Simulation summary

According to HSE06 with spin–orbit coupling, free holes in SrSn4Te5 (strontium tin telluride) [Immm] has a highest power factor over relaxation time (300 K) of 16 ×10¹⁰ W/(m K² s). At the r2SCAN with spin–orbit coupling level, electron carriers in W2MoS6 (tungsten molybdenum sulfide) [P3m1] (remark: The undoped crystal's own electrons and holes change the coefficient by 10 μV/K or more up to 10¹⁸ per cm³ at 900 K, and the second set's often at heavier doping and lower temperature too. Those values hang on the gap, and on giving electrons and holes the same relaxation time. r2SCAN usually makes a gap too narrow. HSE06 gives these bands a gap of 1.35 eV) shows a highest power factor over relaxation time (with a coefficient of at least 100 microvolt per K, 300 K) of 7.8 ×10¹⁰ W/(m K² s). At the r2SCAN with spin–orbit coupling level, electron carriers in Ba8Bi4OF2 [I4/mmm] (remark: The undoped crystal's own electrons and holes change the coefficient by 10 μV/K or more up to 10¹⁹ per cm³ at 300 K, up to 10²⁰ at 600 K and up to 10²⁰ at 900 K, and the second set's often at heavier doping and lower temperature too. Those values, of which some even have their sign reversed, hang on the gap, and on giving electrons and holes the same relaxation time. r2SCAN usually makes a gap too narrow. HSE06 gives these bands a gap of 0.38 eV) shows a highest power factor over relaxation time (with a coefficient of at least 100 microvolt per K, 600 K) of 3.6 ×10¹⁰ W/(m K² s). According to HSE06 with spin–orbit coupling, holes in Ca2Sc2Si2O [I4/mmm] has a highest power factor over relaxation time (300 K) of 4.9 ×10¹⁰ W/(m K² s), a highest power factor over relaxation time (600 K) of 11 ×10¹⁰ W/(m K² s) and a highest power factor over relaxation time (900 K) of 18 ×10¹⁰ W/(m K² s). According to HSE06 with spin–orbit coupling, free holes in monoclinic BiScO3 has a highest power factor over relaxation time (300 K) of 11 ×10¹⁰ W/(m K² s), a highest power factor over relaxation time (600 K) of 25 ×10¹⁰ W/(m K² s) and a highest power factor over relaxation time (900 K) of 32 ×10¹⁰ W/(m K² s). According to HSE06 with spin–orbit coupling, free holes in CaNb2O3(PO4)2 [C2/c] has a highest power factor over relaxation time (600 K) of 7.7 ×10¹⁰ W/(m K² s) and a highest power factor over relaxation time (900 K) of 10 ×10¹⁰ W/(m K² s). According to r2SCAN with spin–orbit coupling, free holes in Na3NpO4(OH)2 [Fdd2] (remark: The undoped crystal's own electrons and holes change the coefficient by 10 μV/K or more up to 10¹⁸ per cm³ at 900 K, and the second set's often at heavier doping and lower temperature too. Those values hang on the gap, and on giving electrons and holes the same relaxation time. r2SCAN usually makes a gap too narrow. HSE06 gives these bands a gap of 3.14 eV; The holes are so heavy that they may hop rather than move in bands, which the calculation assumes) has a highest power factor over relaxation time (600 K) of 4.3 ×10¹⁰ W/(m K² s). At the r2SCAN with spin–orbit coupling level, electrons in ZrAl8C7 [R-3m] (remark: The undoped crystal's own electrons and holes change the coefficient by 10 μV/K or more up to 10²⁰ per cm³ at 300 K, up to 10²⁰ at 600 K and up to 10²⁰ at 900 K, and the second set's often at heavier doping and lower temperature too. Those values hang on the overlap, and on giving electrons and holes the same relaxation time. r2SCAN can close a real gap. HSE06 gives these bands a gap of 0.30 eV) shows a highest power factor over relaxation time (300 K) of 8.0 ×10¹⁰ W/(m K² s), a highest power factor over relaxation time (600 K) of 15 ×10¹⁰ W/(m K² s) and a highest power factor over relaxation time (900 K) of 20 ×10¹⁰ W/(m K² s). At the HSE06 with spin–orbit coupling level, free holes in parakeldyshite (Na2ZrSi2O7) [P-1] shows a highest power factor over relaxation time (900 K) of 18 ×10¹⁰ W/(m K² s). At the r2SCAN with spin–orbit coupling level, holes in Ba(BF4)(PF6) [P-62m] (remark: The holes are so heavy that they may hop rather than move in bands, which the calculation assumes) shows a highest power factor over relaxation time (300 K) of 2.4 ×10¹⁰ W/(m K² s). According to HSE06 with spin–orbit coupling, holes in Sr2TiO4 [P21/c] (remark: The holes are so heavy that they may hop rather than move in bands, which the calculation assumes) has a highest power factor over relaxation time (600 K) of 11 ×10¹⁰ W/(m K² s) and a highest power factor over relaxation time (900 K) of 12 ×10¹⁰ W/(m K² s). At the r2SCAN with spin–orbit coupling level, free holes in KLaFe(CN)6 [P-31c] (remark: The holes are so heavy that they may hop rather than move in bands, which the calculation assumes) shows a highest power factor over relaxation time (300 K) of 5.4 ×10¹⁰ W/(m K² s), a highest power factor over relaxation time (600 K) of 4.8 ×10¹⁰ W/(m K² s) and a highest power factor over relaxation time (900 K) of 4.2 ×10¹⁰ W/(m K² s). According to HSE06 with spin–orbit coupling, free holes in AgIn3As2S2 [P-4m2] has a highest power factor over relaxation time (300 K) of 7.8 ×10¹⁰ W/(m K² s), a highest power factor over relaxation time (600 K) of 22 ×10¹⁰ W/(m K² s) and a highest power factor over relaxation time (900 K) of 39 ×10¹⁰ W/(m K² s). According to HSE06 with spin–orbit coupling, free holes in Sr3Be2O5 (strontium beryllium oxide) [P21/c] has a highest power factor over relaxation time (900 K) of 16 ×10¹⁰ W/(m K² s). According to HSE06 with spin–orbit coupling, holes in ZnSnO3 [R-3c] has a highest power factor over relaxation time (300 K) of 23 ×10¹⁰ W/(m K² s), a highest power factor over relaxation time (600 K) of 44 ×10¹⁰ W/(m K² s) and a highest power factor over relaxation time (900 K) of 54 ×10¹⁰ W/(m K² s). According to r2SCAN with spin–orbit coupling, electron carriers in WMo2Te6 (tungsten molybdenum telluride) [P3m1] (remark: The undoped crystal's own electrons and holes change the coefficient by 10 μV/K or more up to 10¹⁸ per cm³ at 600 K and up to 10¹⁹ at 900 K, and the second set's often at heavier doping and lower temperature too. Those values hang on the gap, and on giving electrons and holes the same relaxation time. r2SCAN usually makes a gap too narrow. HSE06 gives these bands a gap of 0.87 eV) has a highest power factor over relaxation time (300 K) of 21 ×10¹⁰ W/(m K² s), a highest power factor over relaxation time (600 K) of 42 ×10¹⁰ W/(m K² s) and a highest power factor over relaxation time (900 K) of 56 ×10¹⁰ W/(m K² s). According to HSE06 with spin–orbit coupling, free holes in alpha-SrSiO3 [C2/c] (remark: The holes are so heavy that they may hop rather than move in bands, which the calculation assumes) has a highest power factor over relaxation time (300 K) of 9.1 ×10¹⁰ W/(m K² s). At the HSE06 with spin–orbit coupling level, electron carriers in spinel ZnAl2Se4 shows a highest power factor over relaxation time (with a coefficient of at least 100 microvolt per K, 300 K) of 8.7 ×10¹⁰ W/(m K² s). At the r2SCAN with spin–orbit coupling level, electron carriers in YPtAs (yttrium platinum arsenide) [P63/mmc] (remark: The undoped crystal's own electrons and holes change the coefficient by 10 μV/K or more up to 10²¹ per cm³ at 300 K, up to 10²¹ at 600 K and up to 10²¹ at 900 K, and the second set's often at heavier doping and lower temperature too. Those values hang on the overlap, and on giving electrons and holes the same relaxation time. r2SCAN can close a real gap) shows a highest power factor over relaxation time (300 K) of 0.98 ×10¹⁰ W/(m K² s), a highest power factor over relaxation time (600 K) of 2.7 ×10¹⁰ W/(m K² s) and a highest power factor over relaxation time (900 K) of 3.3 ×10¹⁰ W/(m K² s). According to r2SCAN with spin–orbit coupling, free holes in apatite-type Ba2La3Si3O12F (remark: The holes are so heavy that they may hop rather than move in bands, which the calculation assumes) has a highest power factor over relaxation time (300 K) of 4.9 ×10¹⁰ W/(m K² s), a highest power factor over relaxation time (600 K) of 8.6 ×10¹⁰ W/(m K² s) and a highest power factor over relaxation time (900 K) of 10 ×10¹⁰ W/(m K² s). According to HSE06 with spin–orbit coupling, free holes in WMoS4 (tungsten molybdenum sulfide) [P-3m1] has a highest power factor over relaxation time (300 K) of 3.7 ×10¹⁰ W/(m K² s), a highest power factor over relaxation time (600 K) of 12 ×10¹⁰ W/(m K² s) and a highest power factor over relaxation time (900 K) of 23 ×10¹⁰ W/(m K² s). At the HSE06 with spin–orbit coupling level, free holes in La3YS6 (lanthanum yttrium sulfide) [R-3] shows a highest power factor over relaxation time (600 K) of 14 ×10¹⁰ W/(m K² s) and a highest power factor over relaxation time (900 K) of 17 ×10¹⁰ W/(m K² s). At the HSE06 with spin–orbit coupling level, free holes in TiMo2Se4S2 [P3m1] shows a highest power factor over relaxation time (300 K) of 3.8 ×10¹⁰ W/(m K² s), a highest power factor over relaxation time (600 K) of 13 ×10¹⁰ W/(m K² s) and a highest power factor over relaxation time (900 K) of 26 ×10¹⁰ W/(m K² s). According to HSE06 with spin–orbit coupling, electron carriers in Bi2ZnTiO6 (bismuth zinc titanium oxide) [Cm] has a highest power factor over relaxation time (with a coefficient of at least 100 microvolt per K, 300 K) of 2.7 ×10¹⁰ W/(m K² s). At the r2SCAN with spin–orbit coupling level, holes in SrAg2V4O12 [P4/nbm] (remark: The holes are so heavy that they may hop rather than move in bands, which the calculation assumes) shows a highest power factor over relaxation time (300 K) of 4.8 ×10¹⁰ W/(m K² s), a highest power factor over relaxation time (600 K) of 4.5 ×10¹⁰ W/(m K² s) and a highest power factor over relaxation time (900 K) of 3.8 ×10¹⁰ W/(m K² s). According to HSE06 with spin–orbit coupling, holes in BaZrWO6 [P-31c] has a highest power factor over relaxation time (with a coefficient of at least 100 microvolt per K, 300 K) of 4.9 ×10¹⁰ W/(m K² s). At the HSE06 with spin–orbit coupling level, free holes in Sr5Bi2Te2S6 [P-3m1] shows a highest power factor over relaxation time (300 K) of 1.6 ×10¹⁰ W/(m K² s), a highest power factor over relaxation time (600 K) of 2.7 ×10¹⁰ W/(m K² s) and a highest power factor over relaxation time (900 K) of 3.9 ×10¹⁰ W/(m K² s). At the HSE06 with spin–orbit coupling level, electron carriers in LaScO3 (lanthanum scandium oxide) [R-3c] shows a highest power factor over relaxation time (with a coefficient of at least 100 microvolt per K, 300 K) of 4.3 ×10¹⁰ W/(m K² s). According to r2SCAN with spin–orbit coupling, electron carriers in orthorhombic Sr2Si (remark: The undoped crystal's own electrons and holes change the coefficient by 10 μV/K or more up to 10¹⁹ per cm³ at 900 K, and the second set's often at heavier doping and lower temperature too. Those values hang on the gap, and on giving electrons and holes the same relaxation time. r2SCAN usually makes a gap too narrow) has a highest power factor over relaxation time (300 K) of 6.1 ×10¹⁰ W/(m K² s). At the HSE06 with spin–orbit coupling level, electrons in half-Heusler TiIrSb [F-43m] shows a highest power factor over relaxation time (300 K) of 32 ×10¹⁰ W/(m K² s), a highest power factor over relaxation time (600 K) of 68 ×10¹⁰ W/(m K² s) and a highest power factor over relaxation time (900 K) of 89 ×10¹⁰ W/(m K² s). At the HSE06 with spin–orbit coupling level, holes in AgZnInF6 [P-31c] (remark: The holes are so heavy that they may hop rather than move in bands, which the calculation assumes) shows a highest power factor over relaxation time (300 K) of 19 ×10¹⁰ W/(m K² s). At the HSE06 with spin–orbit coupling level, free holes in 2H-LiNbS2 shows a highest power factor over relaxation time (600 K) of 18 ×10¹⁰ W/(m K² s).